DFT results

We ran PBE+D3(BJ) on NbW2S5Se [Cm] and found that its formation energy is -0.96 eV/atom.
When an orthorhombic SnSi2Ge3(0 1 0) slab [Imm2] (12.1 Å slab, dangling bonds saturated with H) is calculated with AM05, the electron affinity is 3.32 eV.
When a rhombohedral ReRu(11-20) slab [R-3m] (8.1 Å slab) is calculated with LDA (VWN) (remark: doubtful: it includes the strain energy of another functional's geometry), the surface energy is 3.45 J/m2.
When rhombohedral AlB3SbAs3 [R3m] is calculated with r2SCAN (remark: doubtful: it includes the strain energy of another functional's geometry), the energy of mixing from AlB3Sb4 and AlB3As4 in the P-43m structure is 43.54 meV/atom.
When Ga3As2Sb [I-4m2] is calculated with PBE, the lattice constant a is 4.192 Å, the lattice constant c is 17.70 Å, the density is 5.132 g/cm³, the mean distance to the nearest neighbour is 2.545 Å and the shortest distance between two atoms is 2.525 Å.
We ran PBEsol on a monoclinic ordered Hf0.5Ti0.5Se2(0 1 0) slab [Pc] (19.4 Å slab) and found that its theoretical band gap is 0.25 eV.
When a 2D slab of 1T-vanadium ditelluride [P-3m1] (1 ML) is calculated with LDA, the density of states within about 0.2 eV of the Fermi level is 0.655 states/eV per atom, the spin polarisation near the Fermi level is -19.12 % and the largest spin moment on one atom is 0.836 μB.
When the point defect V(Zr)[0] in cubic Ba2ZrTiO6 [Fm-3m] (40-atom host supercell, chemical potentials taken from the elemental phases) is calculated with PBEsol (remark: doubtful: it includes the strain energy of another functional's geometry), the formation energy is 15.65 eV.
When the (010) surface of orthorhombic PdS2 [Pbca] (5.6 Å film) is calculated with r2SCAN+rVV10, the ionization potential is 5.71 eV.
We ran HSE06@PBE on a hexagonal lanthanum oxide(0001) slab (6.0 Å slab) and found that its electron affinity is 1.26 eV. Measurements on La2O3 (P-3m1) find an electron affinity of 1.9 eV.
When the point defect V(Sb)[0] (next to 3 Se and 3 Te) in a sheet of Sb2Se2Te (in-plane strain εxx = εyy = +1.5%, 35 atoms per cell) is calculated with PBE, the theoretical widest gap near the Fermi level is 0.750 eV and the theoretical gap between filled and empty levels is 0.000 eV.
We ran r2SCAN0 on trigonal YAlInN3 [P3m1] and found that its theoretical band gap is 3.71 eV.
When the point defect V(O)[0] (next to 1 Ge) in tetragonal Zr2GeSiO8 [I-4] (24-atom host supercell, chemical potentials taken from the elemental phases) is calculated with SevenNet-l3i5 (machine-learned potential), the formation energy is 3.65 eV.
When the (110) surface of LiMg2Pt [Fm-3m] (11.3 Å film) is calculated with PBEsol, the mean distance to the nearest neighbour is 2.702 Å, the distance between the film's outermost nuclei is 9.111 Å and the shortest distance between two atoms is 2.619 Å.
When rhombohedral Ta2WN3 [R32] is calculated with PBEsol, the density of states within about 0.4 eV of the Fermi level is 0.322 states/eV per atom and the energy of mixing from WN and TaN in the P-6m2 structure is -13.07 meV/atom.
When a sheet of H2P2ZrO6 [P-3m1] (2 layers) is calculated with PBE+D3(BJ), the cleavage energy is 0.30 J/m2.
When triclinic InGaP2N4O2 [P1] is calculated with SevenNet-l3i5 (machine-learned potential), the shear modulus (Hill average) is 51.11 GPa, the Young's modulus (Hill average) is 132.1 GPa, the highest zone-centre vibration of the computed cell is 1098 cm⁻¹, the energy of mixing from GaPN2O and InPN2O in the Cm structure is 5.690 meV/atom, the Poisson's ratio (Hill average) is 0.292 and the longitudinal speed of sound in a polycrystal is 6.341 km/s.
When N substituting for O (site 2 of 4) in CdSn5O6 [Pmm2] (16.7% N) is calculated with r2SCAN+D3(BJ), the lattice constant a is 3.581 Å, the lattice constant b is 12.18 Å, the lattice constant c is 4.745 Å, the mean distance from the doped site to its 4 nearest neighbours is 2.181 Å and the change in volume per atom is 0.966 %.
We ran PET-OMat-S (machine-learned potential) on the point defect In(Hg) in wurtzite mercury sulfide (1 of 18 replaced) and found that its substitution energy is -1.19 eV.
When In2SSe [Cm] is calculated with PBE+D3(BJ), the mean distance from S to its 3 nearest neighbours is 2.546 Å.
We ran rev-vdW-DF2 on AlBN2 [R3m] (remark: doubtful: it includes the strain energy of another functional's geometry) and found that its formation energy is -1.13 eV/atom.
We ran PBEsol on a hexagonal PdAg3(11-20) slab [P-6m2] (8.4 Å slab) and found that its surface energy is 1.35 J/m2.
When monoclinic BaSrCa2F8 [P2/m] is calculated with SevenNet-0+D3(BJ) (machine-learned potential), the shear modulus (Hill average) is 27.08 GPa, the Young's modulus (Hill average) is 72.01 GPa, the highest zone-centre vibration of the computed cell is 350.7 cm⁻¹, the energy of mixing from BaCaF4 and SrCaF4 in the R-3m structure is 5.188 meV/atom, the Poisson's ratio (Hill average) is 0.330 and the longitudinal speed of sound in a polycrystal is 5.186 km/s.
When the point defect Al(i)[0] in tetragonal Al3PAs2 [I-4m2] (30-atom host supercell, chemical potentials taken from the elemental phases) is calculated with PBEsol (remark: doubtful: it includes the strain energy of another functional's geometry), the formation energy is 3.39 eV.